* Al2 O3 [R3m, No. 160], (11-20) facet, 9.1 Å thick film: DFT-PBE electron affinity 3.1 eV; vs experimental value: Al2 O3 (phase not stated): electron affinity 1 eV